Crystal; Method; Result
cubic ScAs(100) on tetragonal AgAuF4(100); r2SCAN+rVV10; "smallest cross-interface atomic separation 1.85 angstrom; interface dipole potential step ΔV -2.85 eV"
P6/mmm BaAg5(11-21) on Pbam Pb3O4(100); r2SCAN+rVV10; "smallest cross-interface atomic separation 2.23 angstrom; interface dipole potential step ΔV -1.34 eV"
cubic MgAu(111) on orthorhombic BaNb2O6(021); r2SCAN+rVV10; "smallest cross-interface atomic separation 1.91 angstrom; interface dipole potential step ΔV 0.59 eV"
Pbam Ti9Se2(010) on Fm-3m MgO(100); r2SCAN+rVV10; "smallest cross-interface atomic separation 1.99 angstrom; interface dipole potential step ΔV 1.78 eV"
Cmcm ZrGe2(010) on I-43m Ca4Al6O13(100); r2SCAN+rVV10; "smallest cross-interface atomic separation 2.01 angstrom; interface dipole potential step ΔV 2.11 eV"
TaN(10-10) [P-6m2] on tetragonal CuBS2(110); r2SCAN+rVV10; "smallest cross-interface atomic separation 1.48 angstrom; interface dipole potential step ΔV 0.20 eV"
Pm-3m TmTl(110) on Ia-3 La2O3(110); r2SCAN+rVV10; "smallest cross-interface atomic separation 2.06 angstrom; interface dipole potential step ΔV 2.97 eV"
hexagonal Hf(0001) on monoclinic SrGa4O7(100); r2SCAN+rVV10; "smallest cross-interface atomic separation 2.08 angstrom; interface dipole potential step ΔV -0.10 eV"
orthorhombic Cr3C2(100) on rhombohedral GeSb2Te4(0001); r2SCAN+rVV10; "smallest cross-interface atomic separation 2.54 angstrom; interface dipole potential step ΔV 0.12 eV"
rhombohedral Ti2O3(01-12) on trigonal Si3N4(10-10); r2SCAN+rVV10; "smallest cross-interface atomic separation 1.69 angstrom; interface dipole potential step ΔV -1.16 eV"
orthorhombic Ta5B6(010) on rhombohedral BaTiF6(10-10); r2SCAN+rVV10; smallest cross-interface atomic separation 2.10 angstrom
Pm-3m TiRu(110) on P-62m SrAs(10-10); r2SCAN+rVV10; "smallest cross-interface atomic separation 2.61 angstrom; interface dipole potential step ΔV 2.01 eV"
cubic VH2(111) on monoclinic Y2MoO6(110); r2SCAN+rVV10; "smallest cross-interface atomic separation 2.00 angstrom; interface dipole potential step ΔV -0.32 eV"
trigonal Co2AlSi2(11-20) on SiO2(001) [P41212]; r2SCAN+rVV10; smallest cross-interface atomic separation 1.73 angstrom
tetragonal Pt2Si(101) on orthorhombic GeS(100); r2SCAN+rVV10; "smallest cross-interface atomic separation 2.41 angstrom; interface dipole potential step ΔV 0.55 eV"
cubic CoSi(100) on tetragonal SrTiN2(001); r2SCAN+rVV10; "smallest cross-interface atomic separation 1.77 angstrom; interface dipole potential step ΔV 2.62 eV"
cubic NiSi2(110) on TiO2(100) [P42/mnm]; r2SCAN+rVV10; "smallest cross-interface atomic separation 1.69 angstrom; interface dipole potential step ΔV -0.75 eV"
cubic Pd(111) on orthorhombic K2SO4(100); r2SCAN+rVV10; "smallest cross-interface atomic separation 2.46 angstrom; interface dipole potential step ΔV 2.10 eV"
orthorhombic Y4C5(100) on cubic ZrO2(111); r2SCAN+rVV10; "smallest cross-interface atomic separation 2.41 angstrom; interface dipole potential step ΔV 0.28 eV"
cubic ZrRu(110) on trigonal ZrSe2(0001); r2SCAN+rVV10; "smallest cross-interface atomic separation 2.46 angstrom; interface dipole potential step ΔV -1.01 eV"
trigonal Ta2C(0001) on orthorhombic GdAlO3(110); r2SCAN+rVV10; "smallest cross-interface atomic separation 2.10 angstrom; interface dipole potential step ΔV 1.85 eV"
Pmmn Cu3Ge(100) on Fd-3m C(111); r2SCAN+rVV10; smallest cross-interface atomic separation 2.04 angstrom
orthorhombic Cu2SnTe3(010) on tetragonal ZrSiO4(100); r2SCAN+rVV10; "smallest cross-interface atomic separation 1.97 angstrom; interface dipole potential step ΔV -0.20 eV"
P63/mmc RhTe(10-10) on P42/mnm Bi2MgO6(110); r2SCAN+rVV10; "smallest cross-interface atomic separation 1.93 angstrom; interface dipole potential step ΔV -2.17 eV"